Task: estimate the r2SCAN result for TlHf2C MAX phase (0001).
Answer: adsorption energy of H by r2SCAN -1.606 eV

Task: estimate the r2SCAN result for CuSe6Br2 (100) (space group P-1).
Answer: adsorption energy of H by r2SCAN 0.32 eV, adsorption energy of S by r2SCAN 0.51 eV and adsorption energy of H less that of S by r2SCAN -0.18 eV

Q: What does r2SCAN give for Zr2PS2 (0001) (space group R-3m)?
A: The adsorption energy of H by r2SCAN is 0.65 eV.

Q: What does r2SCAN give for Zn3Y2 (010) (space group Cmcm)?
A: The adsorption energy of H by r2SCAN is -0.75 eV.

Q: What does r2SCAN give for Zn3Ca5 (001) (space group I4/mcm) (slab: large)?
A: The adsorption energy of H by r2SCAN is -0.70 eV.

Q: What does r2SCAN give for Pd3Mn2 (001) (space group I4/mmm)?
A: The adsorption energy of H by r2SCAN is -0.27 eV, the adsorption energy of S by r2SCAN is -1.518 eV and the adsorption energy of H less that of S by r2SCAN is 1.25 eV.

Task: estimate the r2SCAN result for Rh7Tb4As6 (111) (space group Im-3m).
Answer: adsorption energy of H by r2SCAN -0.65 eV, adsorption energy of CO by r2SCAN -1.932 eV and adsorption energy of H less that of CO by r2SCAN 1.29 eV

Task: estimate the r2SCAN result for Nb4FeS8 (0001) (space group P6_3/mmc).
Answer: adsorption energy of H by r2SCAN 0.09 eV, adsorption energy of OH by r2SCAN -0.805 eV and adsorption energy of H less that of OH by r2SCAN 0.89 eV

Task: estimate the r2SCAN result for FeV2B2 (201) (space group P4/mbm).
Answer: adsorption energy of H by r2SCAN -0.86 eV, adsorption energy of S by r2SCAN -2.49 eV and adsorption energy of H less that of S by r2SCAN 1.63 eV

Task: estimate the r2SCAN result for the (010) surface of Ba2VN3 (space group Cmce).
Answer: adsorption energy of H by r2SCAN -0.37 eV, adsorption energy of S by r2SCAN -1.61 eV and adsorption energy of H less that of S by r2SCAN 1.24 eV

Q: What does r2SCAN give for GaNb4C2 (130) (space group Cmcm) (slab: large)?
A: The adsorption energy of H by r2SCAN is -1.40 eV.

Q: What does r2SCAN give for VHfSi (001) (space group P4/nmm)?
A: The adsorption energy of H by r2SCAN is -0.88 eV, the adsorption energy of OH by r2SCAN is -2.198 eV and the adsorption energy of H less that of OH by r2SCAN is 1.32 eV.

Task: estimate the r2SCAN result for the (021) surface of YZr3N4 (space group Cmmm) (slab: large).
Answer: adsorption energy of H by r2SCAN -0.35 eV, adsorption energy of OH by r2SCAN -1.744 eV and adsorption energy of H less that of OH by r2SCAN 1.39 eV

Q: What does r2SCAN give for Pt8Te (112) (space group I4/mmm)?
A: The adsorption energy of H by r2SCAN is -0.57 eV, the adsorption energy of OOH by r2SCAN is 3.676 eV and the adsorption energy of H less that of OOH by r2SCAN is -4.25 eV.

Q: What does r2SCAN give for Al2Au5Cu5 (space group C2/m)?
A: The adsorption energy of H by r2SCAN is -0.23 eV, the adsorption energy of S by r2SCAN is -1.54 eV and the adsorption energy of H less that of S by r2SCAN is 1.31 eV.

Q: What does r2SCAN give for the (114) surface of ZrAl3-type Pd3In (space group I4/mmm)?
A: The adsorption energy of H by r2SCAN is -0.60 eV, the adsorption energy of O by r2SCAN is 1.43 eV and the adsorption energy of H less that of O by r2SCAN is -2.03 eV.

Q: What does r2SCAN give for Ta5W4 (space group I4/mmm) (slab: large)?
A: The adsorption energy of H by r2SCAN is -1.059 eV.

Q: What does r2SCAN give for CuPt2 (102) (space group Pnma)?
A: The adsorption energy of H by r2SCAN is -0.67 eV, the adsorption energy of OOH by r2SCAN is 3.316 eV and the adsorption energy of H less that of OOH by r2SCAN is -3.99 eV.

Q: What does r2SCAN give for Ti9ScN9 (space group P-1)?
A: The adsorption energy of H by r2SCAN is -0.68 eV, the adsorption energy of OH by r2SCAN is -1.348 eV and the adsorption energy of H less that of OH by r2SCAN is 0.67 eV.

Task: estimate the r2SCAN result for Au7Cu (111) (space group Fm-3m).
Answer: adsorption energy of H by r2SCAN -0.02 eV, adsorption energy of OOH by r2SCAN 3.631 eV and adsorption energy of H less that of OOH by r2SCAN -3.65 eV

Q: What does r2SCAN give for antiperovskite TlTi3C (100)?
A: The adsorption energy of H by r2SCAN is -0.901 eV.

Q: What does r2SCAN give for Ta3C2 (0001) (space group P-3m1) (slab: large)?
A: The adsorption energy of H by r2SCAN is -1.40 eV.

Task: estimate the r2SCAN result for ScAgSn (space group P-62m).
Answer: adsorption energy of H by r2SCAN -0.91 eV, adsorption energy of Cl by r2SCAN -2.85 eV and adsorption energy of H less that of Cl by r2SCAN 1.94 eV

Task: estimate the r2SCAN result for the (101) surface of NdRh3Si2 (space group Imma).
Answer: adsorption energy of H by r2SCAN -0.77 eV, adsorption energy of S by r2SCAN -2.027 eV and adsorption energy of H less that of S by r2SCAN 1.26 eV